formula & space group & system & measured & theory & remark & result \\
\hline
monoclinic NbRbOI₄ (100) & C2 & - & - & DFT-r2SCAN & - & surface energy σ 0.0 J m-2 \\
orthorhombic PtCuAsS₂ & Cmc2₁ & - & PtCuAsS2 (daomanite, Ama2): density 7.57 g/cm³ & DFT-r2SCAN & - & ρ_calc 7.55 g cm⁻³; E_hull (compound itself excluded from the hull) -46 meV/atom; E_coh per atom 4.15 eV atom⁻¹ \\
orthorhombic Zn₅Rh₆Mn & Cmmm & - & - & DFT-r2SCAN & - & K_0 192 GPa \\
orthorhombic GaTa₄C₂ & Cmcm & interstitial H (Hᵢ) & - & DFT-r2SCAN & - & E_bind (single H interstitial) -0.10 eV; partial atomic volume of a single added H atom 2.0 Å3; change in total magnetization of the cell upon insertion of one H atom 0.00 μB \\
Hf4Ni4Si7 & I4/mmm & - & - & DFT-r2SCAN & - & net spin moment 0.0 μ_B/atom \\
Tm2Ni2In & Cmmm & (010) surface & - & DFT-r2SCAN & - & CO adsorption energy (r2SCAN) -2.40 eV \\
monoclinic Ti₃Pb₂O₈ & C2/m & Cr replacing Ti (Cr(Ti)) & - & r2SCAN+rVV10, against HSE06's band edges & - & donor energy level below the bottom of the conduction band 2.55 eV; acceptor level above the VBM 1.00 eV; ionization energy of the deepest defect level, measured from the nearer band edge 1.00 eV \\
orthorhombic CdSr₂As₂ & Cmc2₁ & - & - & an optimally tuned hybrid with spin-orbit coupling & - & calculated bandgap energy 1.3 eV \\
double perovskite barium indium niobate & - & - & - & DFT-r2SCAN & - & electron polaron level depth (E_CBM − ε_pol) 1.43 eV; energy gain on self-trapping of an excess electron 0.55 eV; E_CBM − E_level for an electron self-trapped on niobium 1.43 eV \\
cubic zirconium silicate & F4̄3m & - & - & a search for hops corrected in HSE06 (with a learned potential, which alone relaxed some or all structures) & - & HSE06 migration barrier of interstitial Cu along the lowest-energy path 0.664 eV \\
Hf2TiN3 & I4/mmm & - & - & DFT-PBEsol & - & net spin moment 0.0 μ_B/atom \\
In7NbSe20 & P1 & - & - & r2SCAN+rVV10 & - & ΔH_f -0.4 eV atom⁻¹ \\
orthorhombic NiCeC₂ (111) & Amm2 & - & - & the study of a molecule's splitting in DFT (r2SCAN, on a path from the gas that only a learned potential relaxed) & on the CeNi side of (111) & ΔE‡_diss from H₂(g) (r²SCAN) 0 eV \\
scheelite-type ZnSrF₄ & - & - & - & DFT-HSE06 & - & ΔH_f -3.3 eV atom⁻¹ \\
monoclinic aluminum fluoride & C2/m & - & AlF3 (R-3c): band gap 11.0 eV (approximate value) & DD-RSH-CAM & - & calculated bandgap energy 15.8 eV \\
Zn2SnSiN4 & Pmn21 & In on Sn's site & - & the study of a defect (r2SCAN, against HSE06's band edges, with one trapped carrier's self-interaction removed) & - & formation energy of the defect with the Fermi level at mid-gap, under growth conditions that favour it 0.75 eV \\
trigonal Ir₃Si₂ (011̄1) & P3̄m1 & - & - & RPBE & - & adsorption energy of OH calculated with the RPBE functional -1.02 eV; adsorption energy of OOH calculated with the RPBE functional 2.58 eV; E_ads(OH) − E_ads(OOH) (RPBE) -3.607 eV \\
Y2InSe & P63/mmc & - & - & r2SCAN+rVV10 & - & ΔH_f -1.3 eV atom⁻¹ \\
tetragonal GaZnNi & P4₂/mmc & - & - & r2SCAN+rVV10 & - & volume per atom 15 Å³ per atom \\
tetragonal nickel ferrite & P4₁22 & - & - & DFT-HSE06 & - & calculated smallest valence-to-conduction band separation at the same k-point 3.52 eV \\
monoclinic sodium yttrium bromide & P2₁/c & interstitial H (Hᵢ) & - & the study of a defect (r2SCAN+rVV10, against HSE06's band edges) & - & formation energy of the defect with the Fermi level at mid-gap, under growth conditions that favour it 2.16 eV \\
Fe2MnGe & Fm-3m & - & - & DFT-r2SCAN & - & volume per atom 12 Å³ per atom \\
tetragonal InLiSiSe₄ & I4̄ & neutral Se-site vacancy (V(Se)) & - & r2SCAN+rVV10 & - & vacancy-induced change in total magnetic moment 0.00 μB \\
tetragonal Ta₂K₃O₇ & I4/mmm & - & - & DFT-r2SCAN & the magnetic order is undecided & net spin moment 0.1 μ_B/atom \\
HfTiO4 & P-1 & interstitial K & - & r2SCAN, against HSE06's band edges & - & donor energy level below the bottom of the conduction band 1.09 eV; ionization energy of the deepest defect level, measured from the nearer band edge 1.09 eV \\
La5Au2 & C2/c & (30-1) surface & - & DFT-r2SCAN & - & WF 2.8 eV \\
monoclinic Mn₃BaO₆ & P2₁/c & - & - & DFT-r2SCAN & - & largest site-resolved magnetic moment 3.17 μB; magnetization 0.00 T; energy gain of the FM state over the most stable alternative spin configuration -63 meV per magnetic atom \\
Sr3MoO6 & R-3 & - & - & DFT-r2SCAN & - & ΔH_f -2.8 eV atom⁻¹ \\
rhombohedral AuPt₃ & R3̄m & - & - & DFT-r2SCAN & - & shear modulus 49 GPa; Young's modulus E 137 GPa \\
monoclinic CoMgAs₂O₇ & P2₁/c & - & - & r2SCAN+U & - & K_0 104 GPa \\
orthorhombic tin dioxide & Pbcn & - & SnO2 (P42/mnm): band gap 3.5 eV (approximate), band gap 3.6 eV (n-type) & DFT-HSE06 & - & calculated smallest valence-to-conduction band separation at the same k-point 3.02 eV; calculated band gap including spin-orbit coupling 3.02 eV \\
La3Al & Pm-3m & (111) surface, slab: large & - & DFT-r2SCAN & - & O adsorption energy (r2SCAN) -3.163 eV \\